Calculated properties

When a Li atom occupying a Hf lattice site (LiHf) in AlB2-type hafnium diboride (P6/mmm) (1 in 8) is calculated with DFT-r2SCAN, the lattice parameter a is 3.123 Å, the c is 3.480 Å, the ⟨d⟩ from the doped site to its 12 NNs is 2.497 Å and the atomic volume change ΔΩ/Ω0 is -0.801 %.

We ran DFT-r2SCAN on Ca1 P2 Pd4 (P4_2/mnm) and found that its lattice parameter a is 7.793 Å, its c is 3.701 Å, its crystal density is 7.797 g/cm^3, its average distance from each atom to its closest neighbor is 2.518 Å and its shortest interatomic contact is 2.437 Å.

When Li1 Lu1 S1 Te1 (P3m1) is calculated with DFT-HSE06, the lattice parameter a is 4.139 Å, the c is 6.910 Å, the crystal density is 5.533 g/cm^3, the average distance from each atom to its closest neighbor is 2.554 Å and the shortest interatomic contact is 2.387 Å.

We ran DFT-PBEsol on Fe2 Pd7 (Fmmm) and found that its lattice parameter a is 3.859 Å, its b is 11.28 Å and its c is 11.61 Å.